{"compound": "rutile O2Pd", "system": "at 2 GPa", "method": "PBE", "D(E) averaged from about 0.2 eV below to about 0.2 eV above EF [states/eV per atom]": 0.827}
{"compound": "Cd2SSe", "space_group": "P3m1", "system": "-4.5% biaxial strain in the (0001) plane", "method": "MACE-MPA-0 (machine-learned potential)", "mean atomic volume [Å3/atom]": 27}
{"compound": "PtPdSi2", "space_group": "P21/m", "system": "+2.4% uniaxial strain along [001], other dimensions held", "method": "PBEsol", "mean nearest-neighbour distance [Å]": 2.433, "shortest Pt–neighbor distance in the first coordination shell [Å]": 2.437, "d_max from Pt to its first coordination shell [Å]": 2.974}
{"compound": "Li2O3Ti", "space_group": "Immm", "system": "+3.38% shear strain between [001] and [100]", "method": "PBE0", "calculated Eg^dir [eV]": 4.644}
{"compound": "Ag4PSbSr", "space_group": "R3m", "method": "PBEsol", "mean atomic volume [Å3/atom]": 21}
{"compound": "Cr6IrPd", "space_group": "P-6m2", "method": "PBEsol", "D(E) averaged from about 0.2 eV below to about 0.2 eV above EF [states/eV per atom]": 1.387}
{"compound": "CHfN3Zr3", "space_group": "Amm2", "method": "PBE", "D(E) averaged from about 0.2 eV below to about 0.2 eV above EF [states/eV per atom]": 0.273}
{"compound": "ZrVS3Se", "space_group": "P3m1", "method": "PBE+D3(BJ)", "mean atomic volume [Å3/atom]": 20}
{"compound": "GaMg3O6Sc", "space_group": "R3m", "method": "PBE", "ΔEf [eV per atom]": -2.7}
{"compound": "ordered Cd0.5Zn0.5O", "space_group": "P3m1", "method": "PBEsol", "remark": "without LO-TO splitting", "top zone-centre optical mode [1/cm]": 550}
{"compound": "O6Pb2SnZr", "space_group": "P4/mmm", "system": "at 16 GPa", "method": "PBE0@PBE", "calculated bandgap [eV]": 4.3}
{"compound": "PdRh", "space_group": "P4/mmm", "system": "-3.6% uniaxial strain along [110]", "method": "LDA", "D(E) averaged from about 0.2 eV below to about 0.2 eV above EF [states/eV per atom]": 1.817, "⟨vF⟩ [10⁵ m/s]": 3.456}